{"formula": "Al₅GaSb₆", "sg": "Cm, no. 8", "xc": "DFT (PBEsol)", "CBM effective mass [m₀]": 0.10}
{"formula": "SnAl₂BaO₆", "sg": "I4̄2m, no. 121", "xc": "r2SCAN meta-GGA", "CBM effective mass [m₀]": 0.32}
{"formula": "3R-MoSe₂", "case": "-1.5% biaxial strain in the (0001) plane", "xc": "GFN1-xTB (tight binding)", "remark": "doubtful: it relaxed to a cell whose proportions differ from the given one's by over 8%", "CBM effective mass [m₀]": 1.00, "measured": "MoSe2 (P63/mmc): electron mass = 0.8 m_e (monolayer)"}
{"formula": "CaCdH₂F₂", "sg": "Cmmm, no. 65", "xc": "PBE+D3(BJ)", "CBM effective mass [m₀]": 0.45}
{"formula": "Li5Cl4Br", "sg": "R-3m", "xc": "BLYP", "CBM effective mass [m₀]": 0.47}
{"formula": "ordered Hf₀.₂₅Zr₀.₅Ti₀.₂₅O₂", "sg": "P4̄m2, no. 115", "xc": "r2SCAN meta-GGA", "CBM effective mass [m₀]": 1.40}
{"formula": "TiAl₂SrO₆", "sg": "P4/mmm, no. 123", "xc": "r2SCAN meta-GGA", "CBM effective mass [m₀]": 0.99}
{"formula": "WN2", "sg": "Fd-3m", "xc": "DFT (PBEsol)", "CBM effective mass [m₀]": 0.14}
{"formula": "cuprite Cu₂O", "xc": "r2SCAN meta-GGA", "CBM effective mass [m₀]": 0.92, "measured": "electron mass = 0.99 m_e (cuprite, polaron mass, uncorrected)"}
{"formula": "Al₃Ga₂ScN₆", "sg": "Cm, no. 8", "xc": "DFT (PBE)", "CBM effective mass [m₀]": 0.26}
{"formula": "InGa₂N₃", "sg": "R3, no. 146", "case": "+1.6% uniaxial strain along [0001], other dimensions held", "xc": "DFT (PBEsol)", "CBM effective mass [m₀]": 0.09}
{"formula": "MnCsH₃", "sg": "Pm3̄m, no. 221", "xc": "r2SCAN meta-GGA", "CBM effective mass [m₀]": 0.33}
{"formula": "Be3P2", "sg": "Ia-3", "xc": "DFT (PBEsol)", "CBM effective mass [m₀]": 0.29}
{"formula": "β-Cu2HgI4", "sg": "I-42m", "case": "+2.4% uniaxial strain along [110]", "xc": "GLLB-SC", "CBM effective mass [m₀]": 0.29}
{"formula": "ordered AlP₀.₅As₀.₅", "sg": "R3m, no. 160", "case": "at 4 GPa", "xc": "DFT (PBEsol)", "CBM effective mass [m₀]": 0.30}
{"formula": "SiSe2", "sg": "Ibam", "case": "on the lattice of SiS2", "xc": "PBE+D3(BJ)", "CBM effective mass [m₀]": 0.46}